Simulation summary

BiNaCs2I6 (P4/mmm), P4/mmm ordered phase, 33% dissimilar pairs; r2SCAN; volume 48.6 Å³/atom
GeSe, sheet, +1.6% uniaxial strain in its plane, at right angles to a shortest lattice vector, other dimensions held; HSE06@PBE (remark: doubtful); electron affinity 3.61 eV
Zn2As3I (C2/c); PBE; lattice constant a 8.083 Å; lattice constant b 9.371 Å; lattice constant c 7.812 Å; density 5.498 g/cm³; mean distance to the nearest neighbour 2.534 Å; β of the conventional cell 99.93 °
SnMg14Sb (Amm2), -1.6% (001) biaxial strain; PBEsol; longest distance from Sn to its first shell of neighbours 3.345 Å; strain normal to the (001) plane 1.018 %
ordered In0.25Al0.75N (P3m1); HSE06@PBE; calculated band gap 2.58 eV
ferroelectric orthorhombic HfO2, uniaxial [010] strain of +0.8%; PBEsol (remark: without LO-TO splitting); highest zone-center phonon 729 cm-1 [experiment: unstrained HfO2 (monoclinic, P21/c): highest zone-centre phonon = 774 cm⁻¹ (highest Raman-active mode, Raman spectroscopy)]
InGa3P4 (R3m), +3% biaxial strain in the (0001) plane; PBEsol; lattice constant a 4.036 Å; lattice constant c 38.02 Å; density 4.160 g/cm³; mean distance to the nearest neighbour 2.385 Å; shortest distance from Ga to its first shell of neighbours 2.348 Å; longest distance from Ga to its first shell of neighbours 2.438 Å
V2Nb5C3N4 (Imm2), -1.2% (001) biaxial strain; PET-OMAD-S (machine-learned potential); energy relative to the unstrained cell 4.885 meV/atom; mean in-plane stress, positive in tension -6.392 GPa
In4TeSeS2, 2D form, +2% in-plane uniaxial strain perpendicular to the shortest lattice vector, other dimensions fixed; PBEsol; hole mass (harmonic mean over directions) 3.064 m_e
HfCoNiSi2 (I-4m2), +2.4% shear strain between [001] and [110]; MACE-MPA-0 (machine-learned potential); energy relative to the unstrained cell 2.381 meV/atom; shear stress 2.335 GPa
Si2CN4 (Aea2), +3.6% biaxial strain in the (001) plane, other dimensions held; PBE; mean distance to the nearest neighbour 1.530 Å; shortest distance from C to its first shell of neighbours 1.228 Å; longest distance from C to its first shell of neighbours 1.228 Å
GaSb; MS2; calculated band gap 0.43 eV [experiment: band gap = 0.72 eV (cubic, 300 K)]